First-principles data

Within r²SCAN+SOC, conduction electrons in HfSn2F8 (C2/m) is found to have a S (300 K, doping 1e+18 cm⁻³) of -647 uV/K, a S (300 K, doping 1e+19 cm⁻³) of -449 uV/K, a S (300 K, doping 1e+20 cm⁻³) of -254 uV/K and a S (300 K, doping 1e+21 cm⁻³) of -78 uV/K.